DFT results

- the reaction TiI4* + SiCl3* → TiI3* + SiCl3I* on Si/Ti-terminated Ti5Si3(0001): rev-vdW-DF2 (remark: the program warned about an electronic state; the barrier may be too low, as DFT didn't follow the whole path) Ti-I bond length in the transition state (breaking bond) 3.81 angstrom, TS I···Si distance (bond formation) 2.65 angstrom, abs(ν_imag) at the TS, rigid slab 30 1/cm, net atomic Bader charges summed over the adsorbate in the transition state -1.66 e, zero-point energy contribution to the forward activation barrier -0.02 eV